1. MoPtS4 [P-3m1], -1% uniaxial strain along [0001]: PBE+D3(BJ) calculated electronic band gap 0.00 eV